indium gallium oxide (amorphous, 1 In per 2 Ga), O atom (bonded to 3 Ga; 2.58 Å from the defect) at an O vacancy holding one H (charge -1; as H on metal; the missing O was bonded to 1 In and 2 Ga; nearest metals Ga at 1.7 Å, Ga at 1.9 Å, In at 2.2 Å, In at 3.2 Å and Ga at 3.5 Å) / DFT-r2SCAN (remark: not checked against measurements; a learned potential made the glass; the structure isn't a minimum in HSE06; metals trap two of the electrons, and in HSE06 such forms are almost never as stable as charge +1; without the cell's charged background, about 0.2 eV higher per unit of positive charge; with the core hole its sign may differ) / initial-state O 1s core-level binding energy shift relative to the O average in the defect-free film 0.20 eV / ΔEB(O 1s, initial state) with respect to the same site in the defect-free cell -0.07 eV
gallium zinc oxide (amorphous, 2 Ga per 1 Zn), O atom (bonded to 2 Ga and 1 Zn; 3.70 Å from the defect) at an O vacancy (charge 0; the missing O was bonded to 3 Ga; nearest metals Ga at 1.6 Å, Ga at 1.7 Å, Zn at 3.4 Å, Zn at 3.4 Å and Ga at 3.5 Å) / DFT-r2SCAN (remark: not checked against measurements; a learned potential made the glass; includes a lasting rearrangement of the glass; with the core hole its sign may differ) / initial-state O 1s core-level binding energy shift relative to the O average in the defect-free film 0.44 eV / ΔEB(O 1s, initial state) with respect to the same site in the defect-free cell 0.29 eV
amorphous 2:1:3 indium-gallium-zinc oxide, O atom (bonded to 2 In and 2 Zn; 3.59 Å from the defect) at an O vacancy (charge 0; the missing O was bonded to 3 In and 1 Zn; nearest metals In at 2.2 Å, In at 2.3 Å, Zn at 2.4 Å, Zn at 3.2 Å and Zn at 3.2 Å) / DFT-r2SCAN (remark: not checked against measurements; a learned potential made the glass; it may ionize in a larger cell; includes a lasting rearrangement of the glass; with the core hole its sign may differ) / initial-state O 1s core-level binding energy shift relative to the O average in the defect-free film 0.31 eV / ΔEB(O 1s, initial state) with respect to the same site in the defect-free cell 0.32 eV
indium gallium oxide (amorphous, 1 In per 5 Ga), O atom (bonded to 1 In and 2 Ga; 2.71 Å from the defect) at interstitial H (charge -1; as a hydroxyl; nearest metals Ga at 2.6 Å, Ga at 2.6 Å, Ga at 2.8 Å, Ga at 2.8 Å and In at 3.0 Å) / DFT-r2SCAN (remark: not checked against measurements; a learned potential made the glass; the structure isn't a minimum in HSE06; metals trap two of the electrons, and in HSE06 such forms are almost never as stable as charge +1; includes a lasting rearrangement of the glass; without the cell's charged background, about 0.2 eV higher per unit of positive charge; with the core hole its sign may differ) / initial-state O 1s core-level binding energy shift relative to the O average in the defect-free film -0.16 eV / ΔEB(O 1s, initial state) with respect to the same site in the defect-free cell 0.30 eV
amorphous InGaZnO4 of low density (4.75 g/cm³), O atom (bonded to 1 In, 1 Ga and 1 Zn; 3.28 Å from the defect) at an O vacancy (charge +2; the missing O was bonded to 2 Ga and 2 Zn; nearest metals Ga at 1.7 Å, Zn at 2.1 Å, Ga at 2.5 Å, Zn at 2.7 Å and Ga at 3.1 Å) / DFT-r2SCAN (remark: not checked against measurements; a learned potential made the glass; includes a lasting rearrangement of the glass; without the cell's charged background, about 0.2 eV higher per unit of positive charge; with the core hole its sign may differ) / initial-state O 1s core-level binding energy shift relative to the O average in the defect-free film 0.26 eV / ΔEB(O 1s, initial state) with respect to the same site in the defect-free cell 0.14 eV
amorphous In-Ga-Zn oxide (In:Ga:Zn = 3:2:1), O atom (bonded to 2 In and 2 Ga; 2.74 Å from the defect) at an O vacancy with two H 2.1 and 4.1 Å away (charge +2; as one H on metal and a hydroxyl; the missing O was bonded to 1 In and 2 Ga; the metals nearest to the vacant site are Ga at 2.4 Å, In at 2.5 Å, Ga at 2.6 Å, In at 3.2 Å and In at 3.3 Å) / DFT-r2SCAN (remark: not checked against measurements; a learned potential made the glass; without the cell's charged background, about 0.2 eV higher per unit of positive charge; with the core hole its sign may differ) / initial-state O 1s core-level binding energy shift relative to the O average in the defect-free film 0.69 eV / ΔEB(O 1s, initial state) with respect to the same site in the defect-free cell 0.30 eV
indium gallium oxide (amorphous, 2 In per 1 Ga), O atom (bonded to 2 In and 1 Ga; 3.32 Å from the defect) at interstitial H (charge -1; as H on metal; nearest metals In at 1.8 Å, In at 2.3 Å, Ga at 2.5 Å, In at 3.2 Å and Ga at 3.5 Å) / DFT-r2SCAN (remark: not checked against measurements; a learned potential made the glass; usually not the lowest form at this charge; without the cell's charged background, about 0.2 eV higher per unit of positive charge; with the core hole its sign may differ) / initial-state O 1s core-level binding energy shift relative to the O average in the defect-free film -0.65 eV / ΔEB(O 1s, initial state) with respect to the same site in the defect-free cell -0.09 eV
indium gallium oxide (amorphous, 1 In per 1 Ga), O atom (bonded to 3 In; 2.45 Å from the defect) at an O vacancy holding two H (charge +2; as one H on metal and a hydroxyl; the missing O was bonded to 2 In and 2 Ga; nearest metals Ga at 2.0 Å, In at 2.3 Å, Ga at 2.3 Å, In at 3.0 Å and In at 3.3 Å) / DFT-r2SCAN (remark: not checked against measurements; a learned potential made the glass; without the cell's charged background, about 0.2 eV higher per unit of positive charge; with the core hole its sign may differ) / initial-state O 1s core-level binding energy shift relative to the O average in the defect-free film -0.98 eV / ΔEB(O 1s, initial state) with respect to the same site in the defect-free cell 0.22 eV
amorphous In-Zn oxide (In:Zn = 1:1), O atom (bonded to 1 In and 2 Zn; 2.63 Å from the defect) at an O vacancy with one H 2.2 Å away (charge -1; as H on metal; the missing O was bonded to 2 In and 1 Zn; the metals nearest to the vacant site are In at 1.6 Å, In at 1.8 Å, Zn at 2.3 Å, In at 3.2 Å and In at 3.3 Å) / DFT-r2SCAN (remark: not checked against measurements; a learned potential made the glass; the structure isn't a minimum in HSE06; it may ionize in a larger cell; metals trap two of the electrons, and in HSE06 such forms are almost never as stable as charge +1; without the cell's charged background, about 0.2 eV higher per unit of positive charge; with the core hole its sign may differ) / initial-state O 1s core-level binding energy shift relative to the O average in the defect-free film -0.57 eV / ΔEB(O 1s, initial state) with respect to the same site in the defect-free cell -0.22 eV
gallium zinc oxide (amorphous, 5 Ga per 1 Zn), O atom (bonded to 3 Ga; 3.75 Å from the defect) at an O vacancy (charge 0; the missing O was bonded to 3 Ga; nearest metals Ga at 1.5 Å, Ga at 1.7 Å, Ga at 2.9 Å, Ga at 3.0 Å and Zn at 3.5 Å) / DFT-r2SCAN (remark: not checked against measurements; a learned potential made the glass; with the core hole its sign may differ) / initial-state O 1s core-level binding energy shift relative to the O average in the defect-free film 0.04 eV / ΔEB(O 1s, initial state) with respect to the same site in the defect-free cell 0.05 eV
gallium zinc oxide (amorphous, 1 Ga per 2 Zn), O atom (bonded to 2 Ga and 1 Zn; 3.58 Å from the defect) at an O vacancy holding one H (charge +1; as H on metal; the missing O was bonded to 1 Ga and 2 Zn; nearest metals Ga at 1.7 Å, Zn at 1.9 Å, Zn at 3.3 Å, Zn at 3.3 Å and Ga at 3.3 Å) / DFT-r2SCAN (remark: not checked against measurements; a learned potential made the glass; without the cell's charged background, about 0.2 eV higher per unit of positive charge; with the core hole its sign may differ) / initial-state O 1s core-level binding energy shift relative to the O average in the defect-free film -0.10 eV / ΔEB(O 1s, initial state) with respect to the same site in the defect-free cell 0.00 eV
amorphous 3:1:1 indium-gallium-zinc oxide, O atom (bonded to 2 In and 1 Ga; 3.01 Å from the defect) at an O vacancy (charge 0; the missing O was bonded to 4 In; nearest metals In at 1.8 Å, In at 1.9 Å, In at 2.3 Å, In at 2.8 Å and Zn at 3.8 Å) / DFT-r2SCAN (remark: not checked against measurements; a learned potential made the glass; the structure isn't a minimum in HSE06; includes a lasting rearrangement of the glass; with the core hole its sign may differ) / initial-state O 1s core-level binding energy shift relative to the O average in the defect-free film -0.28 eV / ΔEB(O 1s, initial state) with respect to the same site in the defect-free cell -0.04 eV
gallium zinc oxide (amorphous, 1 Ga per 5 Zn), O atom (bonded to 1 Ga and 2 Zn; 1.78 Å from the defect) at interstitial H (charge -1; as a hydroxyl; nearest metals Zn at 2.5 Å, Zn at 2.5 Å, Zn at 2.8 Å, Zn at 2.9 Å and Ga at 3.0 Å) / DFT-r2SCAN (remark: not checked against measurements; a learned potential made the glass; metals trap two of the electrons, and in HSE06 such forms are almost never as stable as charge +1; includes a lasting rearrangement of the glass; without the cell's charged background, about 0.2 eV higher per unit of positive charge; with the core hole its sign may differ) / initial-state O 1s core-level binding energy shift relative to the O average in the defect-free film 0.29 eV / ΔEB(O 1s, initial state) with respect to the same site in the defect-free cell 0.49 eV
amorphous In-Ga-Zn oxide (In:Ga:Zn = 1:1:2), O atom (neighbours Zn at 1.90 Å (which has 3 O), Ga at 1.90 Å (4 O), Zn at 2.02 Å (4 O); 3.12 Å from the defect) at an O vacancy with one H 3.7 Å away (charge -1; as H on metal; the missing O was bonded to 2 Ga and 1 Zn; the metals nearest to the vacant site are Zn at 1.4 Å, In at 1.9 Å, Zn at 2.3 Å, Ga at 3.0 Å and Zn at 3.3 Å) / DFT-r2SCAN (remark: not checked against measurements; a learned potential made the glass; metals trap two of the electrons, and in HSE06 such forms are almost never as stable as charge +1; without the cell's charged background, about 0.2 eV higher per unit of positive charge; with the core hole its sign may differ) / initial-state O 1s core-level binding energy shift relative to the O average in the defect-free film 0.13 eV / ΔEB(O 1s, initial state) with respect to the same site in the defect-free cell 0.65 eV
amorphous In-Zn oxide (In:Zn = 5:1), O atom (bonded to 4 In; 3.14 Å from the defect) at an O vacancy with one H 2.3 Å away (charge -1; as H on metal; the missing O was bonded to 1 In and 2 Zn; the metals nearest to the vacant site are Zn at 1.5 Å, Zn at 1.6 Å, In at 1.8 Å, In at 3.0 Å and In at 3.7 Å) / DFT-r2SCAN (remark: not checked against measurements; a learned potential made the glass; it may ionize in a larger cell; metals trap two of the electrons, and in HSE06 such forms are almost never as stable as charge +1; without the cell's charged background, about 0.2 eV higher per unit of positive charge; with the core hole its sign may differ) / initial-state O 1s core-level binding energy shift relative to the O average in the defect-free film 0.29 eV / ΔEB(O 1s, initial state) with respect to the same site in the defect-free cell -0.03 eV
amorphous 1:4:1 indium-gallium-zinc oxide, O atom (bonded to 3 Ga; 3.63 Å from the defect) at an O vacancy (charge 0; the missing O was bonded to 1 In, 1 Ga and 2 Zn; nearest metals Zn at 1.7 Å, In at 1.7 Å, Zn at 1.8 Å, Ga at 2.4 Å and Ga at 3.6 Å) / DFT-r2SCAN (remark: not checked against measurements; a learned potential made the glass; with the core hole its sign may differ) / initial-state O 1s core-level binding energy shift relative to the O average in the defect-free film 0.33 eV / ΔEB(O 1s, initial state) with respect to the same site in the defect-free cell -0.01 eV